compound; space group; method; result
Al₄Ru₅Nb; P4/mmm; LDA; average DOS within approximately ±0.2 eV of the Fermi level 0.626 states/eV per atom
Cu₅NiRu₄; P3m1; PBEsol; average DOS within approximately ±0.2 eV of the Fermi level 0.961 states/eV per atom
TiZrBi; P4/nmm; PBEsol; average DOS within approximately ±0.2 eV of the Fermi level 1.335 states/eV per atom
Rh₅Hf; Cmmm; HSE06; average DOS within approximately ±0.2 eV of the Fermi level 0.718 states/eV per atom
CrTiHf₄; Amm2; LDA; average DOS within approximately ±0.2 eV of the Fermi level 1.335 states/eV per atom
PtCo₃Ir; R3m; LDA; "average DOS within approximately ±0.2 eV of the Fermi level 1.350 states/eV per atom; electron spin polarization in an energy window around EF -22.77 %; maximum spin magnetic moment on a single atom 1.714 μ_B"
Sn₃NiRh₂La₃; P6̄2m; r2SCAN; "average DOS within approximately ±0.2 eV of the Fermi level 0.528 states/eV per atom; arithmetic mean of the Voigt and Reuss shear moduli 41.37 GPa; Young's modulus (Voigt–Reuss–Hill average) 108.5 GPa; stiffness matrix element C11 140.7 GPa; stiffness matrix element C12 66.71 GPa; stiffness matrix element C13 72.69 GPa"
Ti₂Pb₂O₅; Pmmm; mBEEF; average DOS within approximately ±0.2 eV of the Fermi level 0.295 states/eV per atom